First-principles data

## Sr2CuFeO3S (P4/nmm)
r²SCAN results
phonon contribution to the Helmholtz free energy (T = 50 K): 45 meV atom⁻¹
phonon contribution to the Helmholtz free energy (T = 100 K): 43 meV atom⁻¹
phonon contribution to the Helmholtz free energy (T = 200 K): 28 meV atom⁻¹
phonon contribution to the Helmholtz free energy (T = 298 K): 5 meV atom⁻¹
phonon contribution to the Helmholtz free energy (T = 600 K): -108 meV atom⁻¹
phonon contribution to the Helmholtz free energy (T = 1000 K): -316 meV atom⁻¹